{"formula": "cubic Sc2O3", "case": "titanium on the scandium site (TiSc), 8a site, 6-fold coordinated by O, average neighbour distance 2.12 Å, with elemental reservoirs", "xc": "r2SCAN with HSE06 band edges", "remark": "not checked against measurements", "defect formation energy E^f for a mid-gap Fermi level [eV]": 0.79, "most stable charge state with the Fermi level at midgap [e]": 1}
{"formula": "monoclinic ordered Ga0.125Al0.875N", "sg": "Cm", "case": "magnesium on the aluminum site (MgAl), chemically ordered alloy, 2a site, 4 N neighbors, mean bond length 1.90 Å, elemental reservoirs", "xc": "HSE", "remark": "not checked against measurements", "defect formation energy E^f for a mid-gap Fermi level [eV]": 1.93, "most stable charge state with the Fermi level at midgap [e]": -1, "defect formation energy of the 0 charge state for E_F at the valence band edge [eV]": 3.93, "defect formation energy of the -1 charge state for E_F at the valence band edge [eV]": 4.54}
{"formula": "diamond cubic Si", "case": "interstitial oxygen atom (O_{i}), chemical potentials referenced to the elemental phases", "xc": "HSE", "remark": "a lower state may be missing; not checked against measurements", "defect formation energy E^f for a mid-gap Fermi level [eV]": -2.47, "most stable charge state with the Fermi level at midgap [e]": 0.00, "defect formation energy of the 0 charge state for E_F at the valence band edge [eV]": -2.47}
{"formula": "2H-MoS2", "sg": "P63/mmc", "case": "interstitial Li, with the pure elements as reservoirs", "xc": "r2SCAN+rVV10 with HSE06 band edges", "remark": "a lower state may be missing; not checked against measurements", "defect formation energy E^f for a mid-gap Fermi level [eV]": -1.20, "most stable charge state with the Fermi level at midgap [e]": 1}
{"formula": "monoclinic WO3", "sg": "P21/c", "case": "hydrogen on the oxygen site (HO), Wyckoff 4e, CN = 2 (W), ⟨d⟩ = 1.91 Å, μ = μ(pure element) for each species", "xc": "rev-vdW-DF2 with HSE06 band edges", "remark": "a lower state may be missing; not checked against measurements", "defect formation energy E^f for a mid-gap Fermi level [eV]": 2.28, "most stable charge state with the Fermi level at midgap [e]": 1}
{"formula": "wurtzite ZnO", "case": "interstitial iron atom (Fe_{i}), chemical potentials referenced to the elemental phases", "xc": "r2SCAN with HSE06 band edges", "remark": "a lower state may be missing; not checked against measurements", "defect formation energy E^f for a mid-gap Fermi level [eV]": 1.27, "most stable charge state with the Fermi level at midgap [e]": 2}
{"formula": "beta-SiC", "case": "tellurium on the carbon site (TeC), chemical potentials referenced to the elemental phases", "xc": "HSE", "remark": "not checked against measurements", "defect formation energy E^f for a mid-gap Fermi level [eV]": 5.70, "most stable charge state with the Fermi level at midgap [e]": 2, "defect formation energy of the +2 charge state for E_F at the valence band edge [eV]": 3.47, "defect formation energy of the +1 charge state for E_F at the valence band edge [eV]": 5.34, "defect formation energy of the 0 charge state for E_F at the valence band edge [eV]": 7.51}
{"formula": "Cu2O", "sg": "Pn-3m", "case": "interstitial H, with the pure elements as reservoirs", "xc": "rev-vdW-DF2 with HSE06 band edges", "remark": "not checked against measurements", "defect formation energy E^f for a mid-gap Fermi level [eV]": 1.06, "most stable charge state with the Fermi level at midgap [e]": 0.00}
{"formula": "α-SnO", "sg": "P4/nmm", "case": "Au on Sn's site, with the pure elements as reservoirs", "xc": "r2SCAN+rVV10 with HSE06 band edges", "remark": "an unsure finite-size correction; not converged with the cell's size; not checked against measurements", "defect formation energy E^f for a mid-gap Fermi level [eV]": 2.61, "most stable charge state with the Fermi level at midgap [e]": -1}
{"formula": "tetragonal BaTiO3", "sg": "P4mm", "case": "Al on Ba's site, with the pure elements as reservoirs", "xc": "HSE", "remark": "the perfect host is probably unstable at 0 K; not checked against measurements", "defect formation energy E^f for a mid-gap Fermi level [eV]": 1.10, "most stable charge state with the Fermi level at midgap [e]": 1, "defect formation energy of the +1 charge state for E_F at the valence band edge [eV]": -0.59, "defect formation energy of the 0 charge state for E_F at the valence band edge [eV]": 2.74}
{"formula": "hexagonal BN", "case": "tin on the boron site (SnB), chemical potentials referenced to the elemental phases", "xc": "rev-vdW-DF2 with HSE06 band edges", "remark": "not converged with the cell's size; not checked against measurements", "defect formation energy E^f for a mid-gap Fermi level [eV]": 7.25, "most stable charge state with the Fermi level at midgap [e]": -1}
{"formula": "wurtzite GaN", "sg": "P63mc", "case": "Y on Ga's site, with the pure elements as reservoirs", "xc": "HSE", "remark": "a hybrid suits this metal reservoir poorly; not checked against measurements", "defect formation energy E^f for a mid-gap Fermi level [eV]": -0.88, "most stable charge state with the Fermi level at midgap [e]": 0.00, "defect formation energy of the 0 charge state for E_F at the valence band edge [eV]": -0.88}
{"formula": "monoclinic HfO2", "sg": "P21/c", "case": "Ni on Hf's site, with the pure elements as reservoirs", "xc": "rev-vdW-DF2 with HSE06 band edges", "remark": "not checked against measurements", "defect formation energy E^f for a mid-gap Fermi level [eV]": 8.79, "most stable charge state with the Fermi level at midgap [e]": -2}
{"formula": "CuAu-ordered GaAlAs2", "sg": "P-4m2", "case": "Pt on Ga's site, an ordered alloy, in the growth that favours it most, with chemical potentials relative to the elements of -1.24 eV for Pt and -0.64 eV for Ga", "xc": "r2SCAN with HSE06 band edges", "remark": "not checked against measurements", "defect formation energy E^f for a mid-gap Fermi level [eV]": 2.76}
{"formula": "triclinic ordered Hf0.5Zr0.5O2", "sg": "P-1", "case": "antimony on the zirconium site (SbZr), ordered alloy, chemical potentials referenced to the elemental phases", "xc": "rev-vdW-DF2 with HSE06 band edges", "remark": "not checked against measurements", "defect formation energy E^f for a mid-gap Fermi level [eV]": 7.25, "most stable charge state with the Fermi level at midgap [e]": 1}
{"formula": "hafnon (HfSiO4)", "case": "arsenic on the silicon site (AsSi), chemical potentials referenced to the elemental phases", "xc": "r2SCAN with HSE06 band edges", "remark": "not checked against measurements", "defect formation energy E^f for a mid-gap Fermi level [eV]": 6.20, "most stable charge state with the Fermi level at midgap [e]": 1}